DFT results

ordered ZnS₀.₂₅Te₀.₇₅ (I4̄2m) by HSE06 => calculated band gap 2.18 eV
27R-SiC, under uniaxial strain of -1.5% in the [11̄00] direction by vdW-DF-C09 => calculated band gap 1.76 eV; vs observed: unstrained SiC (6H, P63mc): band gap 3.05 eV (298 K)